Relaxed structures from a DFT study of Os on W's site at the 1/2⟨111⟩ edge dislocation in W (Im-3m)

They can include metastable forms and reference structures, such as a clean host or a free molecule. Learned potentials proposed many of the starting structures, and made any amorphous part.

The defect in the dipole's cell (OsW608), relaxed in PBEsol with the first 428 atoms held:
609
Lattice="39.8148 0 0 0.4843 31.2347 -2.5757 0 0 7.7272" pbc="T T T"
W 19.298 15.622 -1.289
W 0.711 15.689 -1.291
W 3.355 15.82 -1.294
W 16.659 15.759 -1.286
W 6.01 15.929 -1.294
W 14.012 15.882 -1.284
W 8.679 15.984 -1.291
W 11.351 15.967 -1.287
W 3.272 20.339 -1.292
W 16.762 20.297 -1.286
W 5.967 20.417 -1.292
W 11.377 20.444 -1.288
W 14.076 20.389 -1.286
W 8.672 20.455 -1.29
W 3.152 24.807 -1.289
W 16.925 24.777 -1.291
W 5.909 24.88 -1.291
W 8.663 24.918 -1.29
W 11.415 24.911 -1.289
W 14.168 24.861 -1.289
W 19.92 29.047 -1.291
W 40.011 29.091 -1.287
W 3.028 29.21 -1.289
W 17.08 29.177 -1.29
W 5.849 29.31 -1.29
W 14.257 29.289 -1.29
W 8.653 29.368 -1.291
W 11.45 29.361 -1.29
W 5.374 9.097 -0.057
W 7.901 9.272 -0.063
W 0.574 0.068 -0.001
W 17.627 0.074 -0.002
W 3.426 0.197 -0.001
W 14.772 0.211 -0.003
W 6.273 0.311 -0.003
W 11.928 0.324 0
W 9.102 0.365 -0.002
W 26.237 4.12 -0.001
W 29.012 4.095 0
W 31.789 4.123 0.001
W 23.455 4.192 0
W 34.573 4.195 0
W 20.657 4.295 0.002
W 37.372 4.295 -0.003
W 0.37 4.408 -0.006
W 17.84 4.415 0.005
W 3.21 4.536 -0.01
W 14.991 4.553 0.006
W 6.105 4.687 -0.01
W 12.079 4.715 -0.001
W 9.093 4.819 0
W 23.569 8.638 -0.002
W 26.292 8.576 -0.002
W 29.019 8.553 -0.001
W 31.748 8.574 0.001
W 34.474 8.634 0.002
W 20.855 8.729 0.001
W 37.193 8.722 -0.002
W 18.154 8.838 0.008
W 39.901 8.827 -0.008
W 2.76 8.949 -0.023
W 15.489 8.968 0.026
W 10.375 9.293 0.041
W 37.052 13.234 0.002
W 21.007 13.252 -0.003
W 18.364 13.384 -0.001
W 39.701 13.363 0
W 2.523 13.502 -0.004
W 15.731 13.528 0.002
W 5.157 13.643 -0.005
W 7.801 13.742 -0.004
W 13.098 13.666 0.002
W 10.452 13.753 0
W 18.472 17.949 0.001
W 2.43 18.047 -0.005
W 5.097 18.148 -0.005
W 15.82 18.071 0.002
W 7.779 18.21 -0.003
W 10.468 18.217 0
W 13.151 18.166 0.002
W 18.644 22.481 -0.005
W 2.308 22.552 -0.002
W 5.031 22.632 -0.004
W 15.933 22.578 -0.001
W 7.758 22.681 -0.003
W 10.486 22.687 -0.001
W 13.212 22.651 0
W 18.875 26.91 -0.005
W 2.158 26.983 0
W 16.072 27.02 -0.002
W 4.952 27.076 -0.002
W 7.733 27.134 -0.003
W 10.508 27.145 -0.002
W 13.285 27.104 -0.001
W 21.919 31.124 0
W 36.119 31.087 -0.002
W 38.972 31.217 -0.001
W 12.895 9.13 0.063
W 7.845 6.914 1.249
W 25.276 1.925 1.288
W 28.078 1.872 1.288
W 30.875 1.887 1.288
W 22.458 2.027 1.288
W 33.685 1.962 1.288
W 36.509 2.071 1.286
W 19.623 2.152 1.289
W 39.346 2.193 1.285
W 2.385 2.325 1.284
W 16.77 2.29 1.288
W 13.895 2.44 1.286
W 5.261 2.468 1.286
W 8.141 2.579 1.282
W 11.014 2.568 1.288
W 28.098 6.325 1.287
W 30.85 6.332 1.288
W 22.591 6.436 1.289
W 25.346 6.362 1.287
W 33.605 6.383 1.288
W 19.829 6.534 1.292
W 36.365 6.465 1.286
W 17.058 6.646 1.3
W 39.13 6.564 1.281
W 2.091 6.674 1.271
W 4.908 6.789 1.259
W 14.248 6.765 1.31
W 11.331 6.902 1.325
W 25.418 10.831 1.284
W 28.12 10.79 1.286
W 30.826 10.796 1.288
W 33.528 10.847 1.29
W 22.728 10.913 1.284
W 36.219 10.936 1.29
W 20.054 11.022 1.287
W 38.894 11.047 1.287
W 17.401 11.149 1.293
W 1.731 11.175 1.279
W 4.355 11.326 1.27
W 14.775 11.3 1.302
W 6.958 11.479 1.267
W 9.565 11.543 1.288
W 12.173 11.461 1.306
W 20.178 15.576 1.285
W 1.592 15.734 1.284
W 17.539 15.714 1.289
W 14.896 15.844 1.292
W 4.239 15.86 1.281
W 12.24 15.945 1.29
W 6.899 15.955 1.283
W 9.57 15.986 1.287
W 1.483 20.271 1.284
W 17.653 20.261 1.288
W 4.169 20.369 1.283
W 6.868 20.435 1.285
W 12.278 20.431 1.289
W 14.973 20.361 1.29
W 9.574 20.457 1.287
W 1.309 24.746 1.289
W 17.845 24.745 1.283
W 4.072 24.835 1.286
W 15.086 24.836 1.286
W 6.828 24.898 1.285
W 9.58 24.921 1.286
W 12.332 24.899 1.287
W 20.871 29.001 1.285
W 1.141 29.131 1.288
W 18.025 29.135 1.285
W 3.97 29.246 1.286
W 6.786 29.336 1.285
W 12.383 29.343 1.285
W 15.196 29.255 1.286
W 9.586 29.374 1.285
W 3.644 8.994 2.544
W 6.228 9.16 2.504
W 8.746 9.3 2.54
W 18.579 0.028 2.575
W 1.525 0.112 2.575
W 4.377 0.238 2.574
W 15.724 0.166 2.573
W 7.218 0.338 2.571
W 12.874 0.291 2.574
W 10.042 0.362 2.574
W 27.163 4.106 2.575
W 29.937 4.099 2.576
W 32.716 4.143 2.576
W 24.384 4.164 2.575
W 35.505 4.226 2.575
W 21.591 4.258 2.577
W 38.308 4.331 2.572
W 1.313 4.449 2.568
W 18.781 4.373 2.579
W 15.946 4.505 2.583
W 4.167 4.583 2.566
W 7.089 4.737 2.574
W 13.058 4.661 2.581
W 10.076 4.81 2.566
W 24.476 8.614 2.573
W 27.2 8.563 2.574
W 29.928 8.555 2.576
W 32.656 8.59 2.577
W 21.758 8.696 2.575
W 35.381 8.661 2.577
W 19.052 8.8 2.581
W 38.098 8.755 2.572
W 0.982 8.865 2.564
W 16.375 8.921 2.593
W 13.754 9.07 2.625
W 11.222 9.255 2.642
W 21.891 13.211 2.572
W 19.244 13.339 2.574
W 37.936 13.276 2.577
W 0.766 13.408 2.574
W 16.608 13.479 2.577
W 3.401 13.55 2.571
W 13.976 13.623 2.578
W 6.037 13.683 2.571
W 11.336 13.732 2.577
W 8.685 13.758 2.573
W 19.353 17.905 2.576
W 0.66 17.966 2.572
W 16.705 18.033 2.577
W 3.317 18.084 2.57
W 14.043 18.138 2.578
W 5.99 18.174 2.571
W 8.675 18.219 2.573
W 11.364 18.205 2.576
W 16.838 22.548 2.574
W 3.215 22.581 2.572
W 14.12 22.63 2.576
W 5.939 22.653 2.572
W 8.667 22.688 2.573
W 11.395 22.68 2.575
W 19.814 26.871 2.57
W 40.102 26.911 2.577
W 3.09 27.016 2.574
W 17.005 26.986 2.572
W 5.88 27.1 2.573
W 8.658 27.144 2.573
W 11.433 27.137 2.574
W 14.212 27.08 2.574
W 22.871 31.078 2.576
W 37.07 31.13 2.574
W 20.015 31.216 2.575
W 3.022 6.712 3.841
W 5.87 6.835 3.829
W 5.223 11.382 3.842
W 7.826 11.514 3.846
W 26.212 1.9 3.864
W 29.01 1.869 3.864
W 31.81 1.906 3.864
W 23.399 1.989 3.863
W 34.625 1.996 3.863
W 20.57 2.109 3.864
W 37.454 2.111 3.861
W 0.48 2.236 3.86
W 17.724 2.243 3.864
W 3.342 2.372 3.86
W 14.856 2.39 3.862
W 6.223 2.512 3.862
W 11.973 2.532 3.86
W 9.099 2.584 3.859
W 26.263 6.345 3.862
W 29.015 6.322 3.863
W 31.768 6.345 3.864
W 23.51 6.408 3.863
W 34.524 6.407 3.863
W 20.75 6.499 3.866
W 37.286 6.497 3.86
W 0.238 6.599 3.854
W 17.984 6.607 3.872
W 15.193 6.724 3.884
W 8.96 6.919 3.85
W 12.319 6.864 3.899
W 26.318 10.813 3.861
W 29.022 10.786 3.862
W 31.728 10.808 3.864
W 23.624 10.882 3.859
W 34.427 10.874 3.866
W 20.943 10.983 3.861
W 37.113 10.971 3.865
W 18.283 11.105 3.866
W 39.78 11.088 3.86
W 2.609 11.222 3.852
W 15.648 11.246 3.874
W 13.041 11.413 3.883
W 10.437 11.53 3.874
W 39.646 15.643 3.862
W 18.419 15.668 3.863
W 2.473 15.778 3.858
W 15.778 15.802 3.867
W 5.124 15.897 3.857
W 13.127 15.916 3.867
W 7.788 15.974 3.86
W 10.46 15.981 3.864
W 18.542 20.222 3.863
W 2.377 20.306 3.859
W 15.868 20.331 3.865
W 5.068 20.395 3.859
W 7.77 20.447 3.861
W 13.178 20.412 3.865
W 10.476 20.453 3.863
W 18.767 24.71 3.857
W 2.231 24.778 3.863
W 16.005 24.808 3.861
W 4.99 24.859 3.861
W 7.746 24.911 3.861
W 10.498 24.919 3.862
W 13.25 24.882 3.862
W 39.063 29.049 3.864
W 18.971 29.092 3.86
W 2.086 29.171 3.863
W 16.137 29.217 3.861
W 4.91 29.28 3.861
W 13.319 29.319 3.861
W 7.72 29.356 3.861
W 10.518 29.371 3.861
W 16.676 0.12 5.149
W 5.325 0.277 5.149
W 13.822 0.253 5.149
W 8.161 0.356 5.148
W 36.438 4.259 5.149
W 39.246 4.369 5.146
W 2.259 4.491 5.142
W 5.133 4.634 5.141
W 11.078 4.768 5.137
W 25.384 8.593 5.149
W 39.001 8.79 5.146
W 1.873 8.905 5.135
W 4.513 9.043 5.108
W 7.064 9.223 5.073
W 22.777 13.173 5.147
W 20.125 13.295 5.148
W 1.645 13.455 5.149
W 4.278 13.598 5.146
W 6.918 13.717 5.147
W 1.544 18.008 5.147
W 4.206 18.118 5.146
W 6.884 18.195 5.147
W 17.742 22.515 5.148
W 4.122 22.608 5.147
W 6.848 22.669 5.148
W 17.939 26.949 5.147
W 6.806 27.119 5.148
W 9.583 27.148 5.149
W 15.141 27.052 5.149
W 39.438 0.025 5.15
W 2.475 0.155 5.151
W 10.984 0.347 5.151
W 25.311 4.14 5.151
W 28.088 4.098 5.151
W 30.863 4.108 5.152
W 22.524 4.224 5.152
W 33.644 4.167 5.151
W 19.72 4.334 5.154
W 16.896 4.459 5.158
W 14.028 4.606 5.156
W 8.095 4.783 5.159
W 28.11 8.556 5.15
W 30.838 8.562 5.152
W 33.565 8.611 5.153
W 22.663 8.666 5.15
W 36.287 8.69 5.151
W 19.952 8.763 5.154
W 17.263 8.878 5.163
W 14.616 9.017 5.187
W 12.057 9.2 5.225
W 9.556 9.3 5.156
W 38.819 13.319 5.152
W 17.486 13.431 5.151
W 14.854 13.577 5.154
W 12.218 13.703 5.154
W 9.568 13.762 5.15
W 17.589 17.992 5.153
W 14.932 18.106 5.154
W 9.572 18.221 5.15
W 12.259 18.189 5.153
W 1.403 22.52 5.151
W 15.027 22.606 5.151
W 9.577 22.69 5.15
W 12.304 22.668 5.151
W 1.223 26.947 5.152
W 4.022 27.047 5.15
W 12.358 27.123 5.15
W 23.822 31.034 5.152
W 20.968 31.17 5.151
W 38.021 31.173 5.15
W 27.145 1.883 6.44
W 29.943 1.875 6.44
W 32.746 1.932 6.439
W 24.338 1.955 6.439
W 35.567 2.032 6.438
W 21.515 2.067 6.44
W 18.675 2.197 6.44
W 38.399 2.151 6.436
W 1.431 2.28 6.436
W 15.814 2.339 6.439
W 4.301 2.42 6.437
W 12.933 2.49 6.436
W 7.182 2.55 6.436
W 10.057 2.582 6.439
W 27.181 6.332 6.438
W 29.933 6.325 6.439
W 24.428 6.383 6.439
W 32.686 6.362 6.44
W 35.444 6.435 6.438
W 21.671 6.467 6.441
W 38.208 6.53 6.435
W 1.163 6.636 6.426
W 18.907 6.569 6.446
W 3.961 6.749 6.413
W 6.849 6.882 6.393
W 27.219 10.799 6.437
W 29.924 10.788 6.439
W 32.629 10.825 6.441
W 21.835 10.947 6.436
W 24.52 10.855 6.435
W 35.324 10.903 6.442
W 38.005 11.008 6.439
W 0.849 11.131 6.433
W 19.167 11.063 6.44
W 16.523 11.196 6.447
W 3.483 11.273 6.424
W 6.089 11.435 6.417
W 8.694 11.537 6.429
W 16.128 6.685 6.456
W 13.293 6.811 6.466
W 10.273 6.922 6.451
W 13.906 11.357 6.457
W 11.304 11.501 6.455
W 29.915 19.698 -1.286
W 27.311 19.761 -1.313
W 32.518 19.799 -1.264
W 24.707 19.904 -1.308
W 35.123 19.962 -1.274
W 22.084 20.053 -1.297
W 37.752 20.11 -1.284
W 0.594 20.234 -1.29
W 19.434 20.182 -1.29
W 28.22 24.31 -1.324
W 25.278 24.444 -1.314
W 34.625 24.488 -1.266
W 22.46 24.559 -1.307
W 37.43 24.606 -1.276
W 0.388 24.714 -1.285
W 19.687 24.673 -1.296
W 28.532 28.65 -1.291
W 31.397 28.67 -1.284
W 25.652 28.764 -1.287
W 34.278 28.809 -1.289
W 22.774 28.91 -1.29
W 37.157 28.96 -1.287
W 31.72 24.332 -1.248
W 26.581 22.071 -0.073
W 29.023 13.024 -0.002
W 31.712 13.045 0.002
W 23.665 13.141 -0.005
W 26.337 13.058 -0.004
W 34.389 13.124 0.003
W 29.035 17.489 0
W 31.688 17.511 -0.002
W 26.386 17.554 -0.002
W 34.325 17.638 0.003
W 23.751 17.679 -0.005
W 21.116 17.817 -0.002
W 36.956 17.783 0.001
W 39.594 17.922 -0.002
W 29.089 21.931 -0.044
W 23.999 22.237 -0.035
W 34.1 22.189 0.047
W 36.731 22.335 0.016
W 21.341 22.366 -0.013
W 39.412 22.453 0.004
W 30.456 26.409 -0.002
W 27.48 26.488 0.004
W 33.44 26.59 0.006
W 24.547 26.652 -0.01
W 36.327 26.748 0.007
W 21.693 26.787 -0.009
W 39.162 26.874 0.003
W 27.611 30.896 -0.002
W 30.433 30.878 0.001
W 24.77 30.995 0
W 33.263 30.956 0.002
W 31.561 22.002 0.096
W 25.471 15.335 1.281
W 28.136 15.265 1.285
W 30.808 15.266 1.288
W 33.476 15.339 1.292
W 22.821 15.447 1.283
W 36.125 15.462 1.291
W 38.767 15.597 1.288
W 28.178 19.727 1.275
W 30.784 19.722 1.296
W 25.576 19.856 1.267
W 33.387 19.851 1.312
W 22.961 20.008 1.275
W 35.997 20.015 1.298
W 20.319 20.14 1.284
W 38.635 20.153 1.29
W 29.339 24.27 1.29
W 26.241 24.403 1.251
W 32.72 24.387 1.325
W 23.392 24.522 1.266
W 35.569 24.53 1.306
W 20.61 24.636 1.277
W 38.357 24.644 1.296
W 29.487 28.646 1.287
W 26.613 28.719 1.289
W 32.355 28.71 1.289
W 23.73 28.863 1.286
W 35.242 28.863 1.287
W 38.111 29.005 1.289
W 27.436 22.033 2.496
W 24.874 22.191 2.529
W 27.231 13.04 2.572
W 29.919 13.024 2.575
W 24.553 13.108 2.571
W 32.606 13.067 2.578
W 35.28 13.156 2.579
W 27.267 17.521 2.573
W 29.917 17.485 2.575
W 24.628 17.633 2.57
W 32.564 17.555 2.576
W 35.201 17.686 2.578
W 21.994 17.771 2.573
W 37.833 17.831 2.576
Os 29.908 21.87 2.584
W 34.966 22.244 2.61
W 22.234 22.326 2.557
W 19.547 22.443 2.569
W 37.618 22.378 2.586
W 0.5 22.488 2.577
W 28.482 26.431 2.587
W 31.457 26.456 2.567
W 25.512 26.602 2.565
W 34.411 26.649 2.583
W 22.64 26.744 2.566
W 37.276 26.792 2.582
W 28.553 30.88 2.574
W 31.373 30.895 2.578
W 25.72 30.957 2.575
W 34.212 30.996 2.576
W 32.389 22.078 2.652
W 26.442 19.804 3.835
W 23.835 19.958 3.848
W 27.195 24.356 3.821
W 24.328 24.486 3.839
W 21.533 24.598 3.85
W 26.357 15.304 3.858
W 29.027 15.257 3.861
W 31.699 15.285 3.865
W 23.703 15.407 3.858
W 34.359 15.378 3.868
W 21.059 15.533 3.86
W 37.006 15.506 3.866
W 29.045 19.701 3.86
W 31.651 19.755 3.877
W 34.252 19.911 3.88
W 21.202 20.098 3.856
W 36.873 20.064 3.871
W 39.52 20.194 3.863
W 30.68 24.262 3.863
W 33.676 24.446 3.893
W 36.501 24.569 3.879
W 39.279 24.679 3.869
W 30.441 28.65 3.867
W 27.573 28.68 3.863
W 24.69 28.814 3.863
W 33.317 28.757 3.863
W 36.201 28.913 3.864
W 21.819 28.957 3.861
W 28.126 13.028 5.149
W 25.445 13.082 5.147
W 25.505 17.591 5.145
W 22.872 17.725 5.147
W 28.256 21.965 5.063
W 25.731 22.135 5.089
W 23.118 22.282 5.127
W 20.447 22.405 5.142
W 26.487 26.548 5.146
W 23.59 26.699 5.141
W 20.751 26.83 5.144
W 30.816 13.033 5.153
W 33.499 13.092 5.154
W 36.167 13.194 5.155
W 28.145 17.489 5.152
W 30.799 17.499 5.15
W 33.444 17.595 5.15
W 36.077 17.735 5.154
W 20.236 17.862 5.151
W 38.713 17.877 5.15
W 30.722 21.944 5.214
W 33.237 22.131 5.211
W 35.843 22.291 5.175
W 38.514 22.416 5.158
W 29.481 26.396 5.152
W 32.454 26.524 5.152
W 35.374 26.701 5.159
W 38.221 26.834 5.156
W 26.666 30.922 5.15
W 29.492 30.872 5.151
W 32.317 30.921 5.154
W 35.162 31.039 5.151
W 27.247 15.284 6.436
W 29.917 15.253 6.438
W 32.587 15.311 6.442
W 24.586 15.369 6.434
W 35.243 15.419 6.442
W 21.94 15.49 6.435
W 37.887 15.551 6.441
